{"formula": "antipolar orthorhombic (Pbca) ZrO2 with Y on 6.25% of the cation sites and compensating vacancies on 1.56% of the O sites, with the dopants filling adjacent cation planes in turn, normal to the polar phase's b axis", "case": "stress-free, Zr30Y2O63 cell", "xc": "r2SCAN", "remark": "not checked against measurements", "energy referenced to the polar Pca21 structure [meV per formula unit]": -7.3}
{"formula": "gaseous Zn(C2H5)I", "case": "at 10 Pa with 100 Pa N2 as the bath gas", "xc": "unimolecular rate theory on ωB97M(2)//PBE0-D3(BJ)", "remark": "the same calculation in ωB97M-V missed its lab check on main-group rates", "log10 of the total unimolecular decomposition rate constant in s⁻¹ at 100 °C, one-step channels": -16.7, "log10 of the total unimolecular decomposition rate constant in s⁻¹ at 200 °C, one-step channels": -10.4, "log10 of the total unimolecular decomposition rate constant in s⁻¹ at 300 °C, one-step channels": -6.3, "log10 of the total unimolecular decomposition rate constant in s⁻¹ at 400 °C, one-step channels": -3.4, "T_dec (total one-step unimolecular decomposition rate = 0.01 s⁻¹) [°C]": 460}
{"formula": "α-cristobalite SiO2(101) surface with 4.9 single silanol groups per nm²", "case": "C atom (in C16H41N4Nb; bonded to N and 3 C) of reacted Nb(NtBu)(NEt2)3 (turned into C16H41N4Nb (with H2 from the slab, on O)), coverage = 0.61/nm2", "xc": "r2SCAN+rVV10", "remark": "other products may be lower", "C-N bond distance [Å]": 1.45, "bond distance R(C–C) [Å]": 1.53, "height above the topmost non-hydrogen atom of the adsorbate-free surface [Å]": 2.6}
{"formula": "aqueous [Mo(H2PO4)(H2O)5]²⁺ ion", "case": "octahedral, quartet, ligand bound by 1 phosphoryl O, protonated at phosphoryl O ×2; ligand, in any protonation state: phosphate", "xc": "ωB97M-V/SMD//B3LYP-D4 with 12 explicit outer waters", "net intrinsic atomic orbital charge of the outer-sphere water molecules [e]": 0.81}
{"formula": "C adatom on free-standing phosphorene", "xc": "r2SCAN+rVV10", "remark": "the same atoms are lower as another defect; such values missed their lab check", "(+/0) thermodynamic transition level above the valence band edge [eV]": -0.27, "(+/0) thermodynamic transition level below the conduction band edge [eV]": 1.31, "charge-state transition energy E(+1/0) on the absolute vacuum scale [eV]": -5.47, "(0/-) thermodynamic transition level above the valence band edge [eV]": 0.80, "(0/-) thermodynamic transition level below the conduction band edge [eV]": 0.23, "charge-state transition energy E(0/-1) on the absolute vacuum scale [eV]": -4.40}
{"formula": "gas-phase dissociation pyridine → C5H4N (SMILES [c]1ccncc1) + H", "xc": "CCSD(T)//ωB97X-D3(BJ)", "remark": "not checked against measurements", "0 K bond dissociation energy [eV]": 4.77}
{"formula": "isolated Bi atom on substrate-free 1T-PtS2 single layer with a cross-layer S vacancy pair on nearest-neighbour top and bottom sites", "case": "where the atom settles on the sheet", "xc": "r2SCAN+rVV10", "atoms-in-molecules (AIM) charge on Bi [e]": 0.75, "Hirshfeld spin population of Bi, N↑ − N↓ [μB]": 0.20, "M_tot [μB]": 1, "d_min(Bi–Pt) [Å]": 2.69}
{"formula": "otherwise H-covered Si(110)", "case": "reaction SiH3CH3(g) → SiH2CH3* + H* (dissociative adsorption) at two bonded surface atoms (bare Si and bare Si), 1.25 nm² cell", "xc": "HSE06-D3(BJ)//r2SCAN+rVV10", "remark": "r2SCAN+rVV10 missed its lab check on barriers", "transition-state energy relative to the adsorbed state [eV]": 0.37, "ΔE‡ measured from the infinitely separated reactants [eV]": -0.24, "reverse activation energy [eV]": 2.26, "overall reaction barrier, maximum energy rise from any state to a subsequent state [eV]": 0.37}
{"formula": "ZrN", "sg": "Fm-3m", "case": "silver diffusion by exchange with a vacancy, on the N sublattice, in a pair with one N vacancy", "xc": "RPBE on r2SCAN geometries", "remark": "not checked against measurements", "solute–vacancy binding energy (positive = attractive) [eV]": 0.03}
{"formula": "HSCHCH2SH⁺ (rearranged) + H + 2e⁻ channel in the electron ionization of gas-phase HSCH2CH2SH", "case": "parent molecule: 1,2-ethanedithiol", "xc": "PBE0-D3(BJ)//ωB97X-D3(BJ)", "remark": "not checked against measurements", "0 K thermochemical threshold energy [eV]": 10.66}
{"formula": "antipolar orthorhombic (Pbca) HfO2 with Te on 3.12% of the cation sites", "case": "stress-free, one quasi-random Hf31TeO64 cell", "xc": "LDA", "remark": "not checked against measurements", "energy referenced to the polar Pca21 structure [meV per formula unit]": -15.5}
{"formula": "Si2N2O on (001) silicon", "case": "Si atom (bonded to 1 H at 1.43 Å, 1 O at 1.67 Å and 2 N at 1.71 to 1.75 Å; 3.4 Å into the amorphous Si2N2O from the interface) in a stack", "xc": "HSE06", "remark": "one small model of the interface", "silicon partial atomic charge (IAO scheme, ground state) [e]": 1.38}